r2SCAN predicts that MnCoCuGa [F-43m] has a magnetisation of 1.24 T and a spin polarisation at Fermi level of -19 %.
r2SCAN gives TaCo4Au [F-43m] a magnetisation of 0.91 T and a spin polarisation at Fermi level of -76 %.